Calculations on a surface F atom (bonded to Al; 0.3 Å below the adsorbate-free surface's top heavy atom) beside intact adsorbed CO on AlN(0001) with 0.75 F per top-layer Al atom (coverage = 1.00/nm2) with PBEsol ΔSCF on r2SCAN+rVV10 geometries (remark: its lab check passed, but had no case like this; the slab has an unscreened polarization field; the slab's own field lowers the top's lines by roughly 0.55 eV against the substrate's; a bond of the surface opens) yield a F 1s BE (vs. E_vac of the adsorbate-free surface, one-point calibration to experiment) of 691.07 eV. With HSE06 ΔSCF on r2SCAN+rVV10 geometries, we obtain for an F atom (bonded to Cl, and to Hf of the surface; F-Cl 1.85 Å, F-surface Hf 2.29 Å) of intact adsorbed ClF3 on clean monoclinic HfO₂(1̄11) slab (coverage = 0.76/nm2) (remark: its lab check passed, but had no case like this; at best metastable, as a reacted form is lower; less sure, as electrons probably drifted into a level that the hole pulls down) a F 1s BE (vs. E_vac of the adsorbate-free surface, one-point calibration to experiment) of 690.43 eV. With r2SCAN ΔSCF on r2SCAN+rVV10 geometries, we obtain for an F atom (bonded to Ga of the surface) of the adsorbed product of the step WF6 → WF5* + F* on bare GaN(10-10) (coverage 1.01 per nm²) (remark: its lab check passed, but had no case like this; the product may have lower forms) a F 1s BE (vs. E_vac of the adsorbate-free surface, one-point calibration to experiment) of 688.80 eV. With r2SCAN ΔSCF on r2SCAN+rVV10 geometries, we obtain for a surface F atom (bonded to Si, and to Al of the adsorbate; level with the adsorbate-free surface's top heavy atom) beside intact adsorbed AlEt3 on (0001)-oriented β-Si₃N₄ with 6.0 F per nm² and 6.0 NH per nm² (coverage = 0.67/nm2) (remark: its lab check passed, but had no case like this; at best metastable, as a reacted form is lower) a F 1s BE (vs. E_vac of the adsorbate-free surface, one-point calibration to experiment) of 692.53 eV.